| Compound | Case | Method | Remark | Result |
|---|---|---|---|---|
| missing O atom with N added, near the boundary of amorphous SiO₂ on amorphous InGaZnO₄ | a-InGaZnO₄ side of interface 1, d = 2.2 Å | HISS | one site in one model; a nearby site is lower; a lower state of another sort isn't counted; includes a wider rearrangement of the stack; an unsure charge correction; the same calculation in HSE06 missed its lab check | (+4/+2) charge transition level above the VBM of amorphous InGaZnO₄ 2.02 eV |
| monoclinic P21/c HfO₂ with 18.8% cation-site Ga doping and 4.69% of O sites vacant for charge compensation | zero stress, one Hf₂₆Ga₆O₆₁ special quasirandom structure (SQS) | r²SCAN+rVV10 | - | mean BEC of Ga 3.38 e; mean BEC of Hf 5.02 e; mean BEC of O -2.47 e |
| 2H-WSe₂ | Bi replacing Se (BiSe), μi = μi(pure element) for every species | rev-vdW-DF2 with HSE06 band edges | not checked against measurements | formation energy with the Fermi level at midgap 2.17 eV; most stable charge state with the Fermi level at midgap -1 e |
| non-crystalline Ga-Zn oxide of metal composition Ga:Zn = 2:1 | O atom (bonded to 3 Ga and 1 Zn; 3.91 Å from the defect) at interstitial H (charge -1; as a hydroxyl; nearest metals Zn at 2.4 Å, Zn at 2.5 Å, Zn at 2.6 Å, Zn at 2.8 Å and Ga at 2.8 Å) | HSE06 on r²SCAN geometries | such values missed their lab check; a learned potential made the glass; metals trap two of the electrons, and in HSE06 such forms are almost never as stable as charge +1; includes a lasting rearrangement of the glass | ¹⁷O C_Q -3.50 MHz |